First-principles data

| compound | symmetry | system | method | remark | Seebeck coefficient α for a doping density of 1e+18/cm³ at 600 K [μV K⁻¹] | Seebeck coefficient α for a doping density of 1e+19/cm³ at 600 K [μV K⁻¹] | Seebeck coefficient α for a doping density of 1e+20/cm³ at 600 K [μV K⁻¹] | Seebeck coefficient α for a doping density of 1e+21/cm³ at 600 K [μV K⁻¹] |
|---|---|---|---|---|---|---|---|---|
| monoclinic silver copper zirconium telluride AgCuZrTe3 | C2/m, #12 | n-type carriers | r2SCAN + spin-orbit coupling | The undoped crystal's own electrons and holes change the coefficient by 10 μV/K or more up to 10¹⁸ per cm³ at 300 K, up to 10¹⁹ at 600 K and up to 10²⁰ at 900 K, and the second set's often at heavier doping and lower temperature too. Those values, of which some even have their sign reversed, hang on the gap, and on giving electrons and holes the same relaxation time. r2SCAN usually makes a gap too narrow. HSE06 gives these bands a gap of 0.54 eV | 7 | -202 | -233 | -57 |